Task: estimate the r2SCAN meta-GGA result for SnIrZr2 in #123.
Answer: net magnetization 0.00 μ_B/atom

Task: estimate the GGA-PBEsol result for Bi2Te3 in #166.
Answer: net magnetization 0.00 μ_B/atom

Task: estimate the r2SCAN+rVV10 result for SnCr2Te5 in #143 (remark: the magnetic order is undecided).
Answer: net magnetization 0.69 μ_B/atom

Q: What does HSE06 hybrid DFT give for VO in P63/mmc?
A: The net magnetization is 0.00 μ_B/atom.